{"formula": "monoclinic Mn2S6Ti", "sg": "C2/m, #12", "xc": "r²SCAN+rVV10", "heat of formation [eV atom⁻¹]": -1.02}
{"formula": "rhombohedral HPSr", "sg": "R3m, #160", "xc": "r²SCAN", "heat of formation [eV atom⁻¹]": -0.90}
{"formula": "rhombohedral Bi2HgK2Rb2", "sg": "R-3m, #166", "xc": "r²SCAN+rVV10", "heat of formation [eV atom⁻¹]": -0.47}
{"formula": "Cu5Zn2Si", "sg": "I4/mmm", "xc": "r²SCAN", "heat of formation [eV atom⁻¹]": -0.07}
{"formula": "tetragonal Au2BaZn9", "sg": "I41/amd, #141", "xc": "r²SCAN", "heat of formation [eV atom⁻¹]": -0.29}
{"formula": "K2Cd(SeO4)2·2H2O", "sg": "P-1", "xc": "r²SCAN", "heat of formation [eV atom⁻¹]": -1.24}
{"formula": "trigonal O6PuRhSr", "sg": "P-31c, #163", "xc": "r²SCAN", "heat of formation [eV atom⁻¹]": -2.25}
{"formula": "Pb2YInS5", "sg": "Cmc21", "xc": "r²SCAN+rVV10", "heat of formation [eV atom⁻¹]": -1.18}